Crystal	Space group	Case	Method	Remark	Result
GeLaNi	P4/nmm	neutral interstitial lanthanum, 24 atoms per supercell, pure elements as reference	MS-B86bl	doubtful: it includes the strain energy of another functional's geometry	E$_f$ 2.2 eV
GeRh$_2$Zn(110) slab	Fm-3m	slab thickness = 8.4 Å	HSE	-	theoretical VBM–CBM gap 0.0 eV
Al$_2$Ti	I4$_1$/amd	titanium-site tantalum, site fraction 1/8	HSE	doubtful: it includes the strain energy of another functional's geometry	energy of substitution 0.5 eV
CaLa$_3$Pt$_2$(110) slab	Pmc2$_1$	slab thickness = 8.6 Å	HSE	doubtful: it includes the strain energy of another functional's geometry	surface formation energy 0.8 J m⁻²
ordered Cd$_{0.2}$Zn$_{0.8}$S	Cm	neutral cadmium-on-zinc antisite defect (site 1 of 4), 30 atoms per supercell, pure elements as reference	LDA	doubtful: it includes the strain energy of another functional's geometry	E$_f$ 0.2 eV
TiAu2Cu	P4/mmm	(110) surface, 6.3 Å film	GGA-PBEsol	-	surface formation energy 1.5 J m⁻²
Pd$_3$Pt$_{12}$Ru	P4/mmm	platinum-site gallium (site 3 of 5), site fraction 1/24	GGA-PBEsol	-	DOS within ~0.4 eV of E$_F$ 1.365 states/eV per atom
AsLi$_2$NaO$_4$	Pmn2$_1$	-	HISS	-	theoretical smallest direct gap 7.346 eV